Simulation summary

According to a test of r2SCAN's magnetic order (no splitting calculated), KTlRuF6 (space group I-4m2) has an average altermagnetic spin splitting (HSE06) of 0.000 eV.

At the DFT-PBE level, Zr3Ta3Si2B2 (space group Pm) shows a net magnetization of 0.00 μB/atom.

At the DFT-r2SCAN level, Mn2FeCrO6 (space group R3) shows an average volume per atom of 9.7 Å3/atom.

According to r2SCAN+U+rVV10, SrCaMnAlO5 (space group Cm) has a net magnetization of 0.00 μB/atom.

According to DFT-PBE, Ti2MoIr3Ga3 (space group R-3c) has a shear modulus of 49.7 GPa and a tensile modulus of 137 GPa.

At the DFT-r2SCAN level, Ba2CaGaTe4I (space group Cmc2_1) shows a ΔEf of -1.59 eV atom⁻¹.

At the r2SCAN+U level, RbV3O6 (space group P-1) (remark: the magnetic order is undecided) shows a largest local moment of 1.38 μB, a spontaneous magnetization of 0.31 T and an energy of the lowest non-ferromagnetic order relative to the ferromagnetic state of 0.0 meV per magnetic atom.

At the DFT-r2SCAN level, ThSbN (space group I4_1/amd) shows a ΔEf of -1.37 eV atom⁻¹.

At the PBE0 level, K2ThF6 (space group I4/mmm) shows a computed direct gap Eg^dir of 8.25 eV, a crystallographic density Dx of 2.83 g/cm³ and an energy above the lowest-energy combination of other phases of 136 meV per atom. When K2ThF6 (hexagonal, P-62m) is measured, the density is 4910 kg/m³.

At the DFT-PBEsol level, EuGeTaO6 (space group P312) shows an energy to promote an f electron to empty band states (Hubbard-I limit) of 8.3 eV.

According to DFT-r2SCAN, CmRhAl (space group Pnma) has a ΔEf of -0.87 eV atom⁻¹.

At the DFT-r2SCAN level, Co9In2Ga8 (space group I4/mmm) shows a largest local moment of 0.77 μB, a spontaneous magnetization of 0.02 T and an abs((N_↑ − N_↓)/(N_↑ + N_↓)) at EF of 1 %.